{"formula": "AlRuVTi", "sg": "F-43m", "xc": "r2SCAN", "energy of formation [eV/atom]": -0.56}
{"formula": "C5H13Cl3N2Zn", "sg": "P21", "xc": "r2SCAN+rVV10", "energy of formation [eV/atom]": -0.44}
{"formula": "Ba4IrAu", "sg": "I4/mcm", "xc": "r2SCAN", "energy of formation [eV/atom]": -0.39}
{"formula": "Ca2SiS4", "sg": "P21/m", "xc": "r2SCAN", "energy of formation [eV/atom]": -1.72}
{"formula": "CuKCs4Sb2", "sg": "R-3m", "xc": "r2SCAN+rVV10", "energy of formation [eV/atom]": -0.47}
{"formula": "C12H16MgO8", "sg": "P21/c", "xc": "r2SCAN+rVV10", "energy of formation [eV/atom]": -0.60}
{"formula": "Ir6WSc", "sg": "P4/mmm", "xc": "r2SCAN", "energy of formation [eV/atom]": -0.58}
{"formula": "MnPtTe4", "sg": "C2/m", "xc": "r2SCAN+rVV10", "energy of formation [eV/atom]": -0.39}